Calculated properties

Cd3STeSe [Cm, No. 8] was studied in TM, where its energy of mixing from Cd3STe2 and Cd3SSe2 in the P3m1 structure equals 2.836 meV/atom. Within PBEsol+D3, Cd6S2Te3Se [Cm, No. 8] (remark: doubtful: it includes the strain energy of another functional's geometry) is found to have an energy of mixing from Cd3STe2 and Cd3SSe2 in the P3m1 structure of 4.943 meV/atom.